First-principles data

LAK on r2SCAN geometries predicts that an O atom (bonded to 3 In and 1 Ga; 2.88 Å from the defect) at an O vacancy holding two H (charge 0; as two H on metals; the missing O was bonded to 1 In and 2 Ga; nearest metals Ga at 2.1 Å, In at 2.1 Å, Ga at 2.4 Å, Ga at 3.2 Å and In at 3.7 Å) in amorphous In-Ga-Zn oxide (In:Ga:Zn = 3:2:1) (remark: such values missed their lab check; a learned potential made the glass) has a ¹⁷O quadrupole coupling constant (C_Q) of 1.80 MHz.

LAK on r2SCAN geometries predicts that an In atom (bonded to 4 O; 3.23 Å from the defect) at an O vacancy (charge 0; the missing O was bonded to 3 In and 1 Zn; nearest metals In at 1.7 Å, Zn at 1.9 Å, In at 2.5 Å, In at 2.6 Å and In at 3.2 Å) in a-In–Ga–Zn–O with cation ratio In:Ga:Zn = 2:1:3 (remark: such values missed their lab check, which had only other elements; a learned potential made the glass; includes a lasting rearrangement of the glass) has a QCC C_Q for In-115 of -323 MHz.

DFT (LDA) predicts that vacancy-compensated La-doped Pca2₁ HfO₂, La on 6.25% of cation sites and vacancies on 1.56% of O sites ((001)-oriented film at -1% biaxial strain, single Hf₃₀La₂O₆₃ special quasirandom structure, lowest unconstrained polarization-switching path found for 32 formula units) (remark: not checked against measurements) has a transition-state energy for polarization switching, relative to the initial polar state of 39.0 meV per formula unit.

PBEsol on HSE06 geometries gives the complex formed by interstitial H and interstitial H (Hᵢ–Hᵢ) in rutile titanium dioxide (charge 0, spin 1, about C1 symmetry, nucleus: Ti with 6 O at 1.99 to 2.04 Å, 7.49 Å from the atom with the most spin) (remark: hardly checked against measurements for such a metal; the orbital term is left out, and may be large) a dipolar hyperfine constant T for ⁴⁷Ti (A∥ = a_iso + 2T) of 3.13 MHz.

r2SCAN with a full core hole predicts that an O atom (neighbours Zn at 1.95 Å (which has 5 O), Zn at 1.97 Å (4 O), Zn at 2.09 Å (4 O), In at 2.12 Å (5 O)) in amorphous In-Ga-Zn oxide (In:Ga:Zn = 1:4:1) (defect-free, quenched sample 4, 1 eV broadening, energy scale calibrated to ZnO's measured peak) (remark: such values missed their lab check; a learned potential made the glass) has an oxygen K-edge XAS onset (0.25 Mb cross-section threshold) of 531.93 eV, an absorption-weighted mean photon energy ⟨E⟩ at the O K edge from 528 to 548 eV of 538.79 eV, an energy position of peak 1 of 4 in the O K-edge X-ray absorption near-edge structure of 534.0 eV, an O K-edge XAS peak position (peak 2 of 4) of 537.8 eV, an energy of the 3rd of 4 absorption maxima at the oxygen K edge of 540.8 eV and a 4th peak energy in O K-XANES (of 4 peaks) of 542.5 eV.

HSE06-D3(BJ)//r2SCAN+rVV10 gives the etch step (*Si)GeH3 + *Ge-H → *Si + *Ge + GeH4(g) (GeH4 leaving, with a neighbour's H; once the site has reacted with 2 H2) on H-covered Si₀.₅Ge₀.₅(100) surface (2×1, 1 H on each dimer atom) (reaction site: Ge, initial bonds to H: 1.53, 1.53 and 1.54 Å, to Si: 2.40 Å, bond broken: 2.40 Å, cell area: 1.22 nm²) (remark: not checked against measurements; may include the relief of strain in an etched pit; one random arrangement of the alloy) a ΔE to the adsorbed products, before desorption of 1.26 eV.

DFT-r2SCAN gives an added O atom (bonded to 3 W at 2.07 to 2.19 Å and 2 Hf at 2.28 to 2.78 Å; 1.3 Å outside the electrode's outer plane) at interstitial O (1.3 Å outside the electrode's outer plane) in a stack of m-HfO₂(010) between two W(110) contacts (5.6 extra O/nm²) (remark: one small model of the interface) a ground-state QTAIM charge of O of -1.27 e.

PBEsol ΔSCF on r2SCAN geometries gives the complex formed by Li on the Al site and Ge on the Al site (Li_Al–Ge_Al) in w-aluminum nitride (charge -1, atom: Ge with 4 N at 1.82 to 1.90 Å, part of the defect) (remark: such values missed their lab check) a Ge 2p XPS chemical shift vs. Ge on the Al site (q = +1) of -1.14 eV.

HSE06 on r2SCAN geometries predicts that a Zn atom (bonded to 3 O and 1 H; to 4 O without the defect; 1.66 Å from the defect) at an O vacancy holding one H (charge +1; as H on metal; the missing O was bonded to 1 Ga and 3 Zn; nearest metals Zn at 1.8 Å, Zn at 1.9 Å, Zn at 2.8 Å, Ga at 3.0 Å and Zn at 3.2 Å) in a-GaZnO (Ga:Zn = 1:2) (remark: such values missed their lab check; a learned potential made the glass; includes a lasting rearrangement of the glass) has a ⁶⁷Zn C_Q of 26.1 MHz.

DD-RSH-CAM predicts that interstitial K (Kᵢ) in stibnite antimony trisulfide (remark: the carriers may be the host's own; a lower state may be missing; a further charge may be stable; this method missed its lab check) has an only stable charge state q of 1 e.

r2SCAN+rVV10 on rescaled r2SCAN geometries gives the V_Nb–He complex in niobium trialuminide (I4/mmm) (remark: not checked against measurements) a log10 of the vacancy concentration per host atom required to trap 50% of the He at 100 °C of -40.0, a log10 of the vacancy concentration per host atom required to trap 50% of the He at 400 °C of -22.5 and a log10 of the vacancy concentration per host atom required to trap 50% of the He at 800 °C of -14.3.

r2SCAN+rVV10 gives a surface Zr atom (bonded to 6 O, and to N of the adsorbate; 1.6 Å below the adsorbate-free surface's top heavy atom) beside intact adsorbed N2H4 on ZrO₂(1̄11) (monoclinic, hydroxylated, bridging OH at 4.5 nm⁻²) (adsorption density 0.75 nm⁻²) a shortest Zr–O bond length of 2.05 angstrom, a maximum Zr–O bond length of 2.32 angstrom and an interatomic distance of the Zr-N bond (substrate to adsorbate) of 2.41 angstrom.

LAK on r2SCAN geometries gives an In atom (neighbours O at 2.02, 2.11, 2.17, 2.17 and 2.39 Å; nearest metal In at 3.14 Å; 4.36 Å from the defect) at an O vacancy with one H 3.4 Å away (charge 0; as H on metal; the missing O was bonded to 3 In and 1 Zn; the metals nearest to the vacant site are Ga at 1.7 Å, In at 1.8 Å, In at 2.3 Å, Zn at 2.9 Å and In at 3.6 Å) in amorphous In-Ga-Zn oxide (In:Ga:Zn = 2:1:1) (remark: not checked against measurements; a learned potential made the glass; the isotropic part lacks core polarization; this form is never the stable one in HSE06) a ¹¹⁵In isotropic hyperfine coupling constant of 100 MHz, a smallest-magnitude principal value of the ¹¹⁵In hyperfine tensor of 98.0 MHz, a principal ¹¹⁵In hyperfine coupling constant of intermediate magnitude of 98.0 MHz and a ¹¹⁵In A-tensor principal value (largest by absolute value) of 104 MHz.

ωB97M-V/SMD//B3LYP-D4 predicts that the aqueous reaction Si(NH₂)₂(OH)-NHSiH₃ + HF₂⁻ (Si–N scission, SiN_x cluster model) (1 extra explicit H2O, 1 M etchant, associative mechanism) (remark: this method missed its lab check; the change with temperature is unreliable; probably overstates the barrier, as another protonated group would leave first; with so few waters the barrier may be far off; ωB97M-V's Si-N barriers are far below those from measured etch rates) has a Gibbs energy of activation at 80 °C taken as the largest increase from the reactants or any preceding minimum of 68.9 kJ/mol and a log10 of the per-bond transition state theory rate in s⁻¹ at 80 °C in 1 M etchant of 2.7.

r2SCAN+rVV10//rev-vdW-DF2 predicts that the elementary step SiBr₃CH₃* → SiBr₃* + CH₃* over silicon-terminated ZrSi₂(021) indexed with c < a < b (remark: the same calculation in rev-vdW-DF2 missed its lab check; only an estimate, as no saddle converged; further bonds break past the saddle) has an activation barrier relative to the adsorbed reactant of 1.27 eV and an E_TS relative to the gas-phase reactant of 0.76 eV.

harmonic transition-state theory on optB88-vdW//rev-vdW-DF2 gives the reaction NiCp(NO)* → Ni(cyclo[CCHCHCHCH])(NO)* + H* on Si-terminated NiSi2(111) precovered with 7.8 H per nm² (1.15 nm² of surface per periodic cell) (remark: the same calculation in rev-vdW-DF2 missed its lab check on clean surfaces' barriers; the layer rearranges into a higher form than its reference, and a lower one may exist; the surface itself rearranges; may be too fast, as any rise to the separated fragments isn't counted) a log10 k_fwd (s⁻¹) at 200 °C of -2.3, a log10 k_fwd (s⁻¹) at 300 °C of 0.3 and a log10 k_fwd (s⁻¹) at 400 °C of 2.2.